{"formula": "AuCrO₂(112̄0) surface", "sg": "R3̄m", "case": "9.1 Å film", "xc": "GGA-PBE", "net magnetic moment μ [Bohr magnetons per atom]": 0.75}
{"formula": "CoSnCl₆", "sg": "R3", "case": "ultrathin sheet, 2 layers", "xc": "DFT-LDA", "net magnetic moment μ [Bohr magnetons per atom]": 0.38}
{"formula": "NbTaV₂Se₈", "sg": "P1̄", "xc": "optB88-vdW", "net magnetic moment μ [Bohr magnetons per atom]": 0.32}
{"formula": "TiBr3", "sg": "R-3", "case": "sheet, 1 layer", "xc": "HSE", "net magnetic moment μ [Bohr magnetons per atom]": 0.25}
{"formula": "MnZnS2", "case": "(110) film, about 7 Å thick ({100} on the underlying cubic axes)", "xc": "GGA-PBE", "net magnetic moment μ [Bohr magnetons per atom]": 1.15}
{"formula": "MnSb₂F₁₂", "sg": "P1̄", "case": "ultrathin sheet, 2 layers", "xc": "HSE", "net magnetic moment μ [Bohr magnetons per atom]": 0.33}
{"formula": "CoNiCu", "sg": "Imm2", "case": "(010) surface, 9.0 Å film", "xc": "r²SCAN", "net magnetic moment μ [Bohr magnetons per atom]": 0.87}
{"formula": "Cu2MnGeS4", "sg": "Pmn21", "xc": "GGA-PBE", "net magnetic moment μ [Bohr magnetons per atom]": 0.62}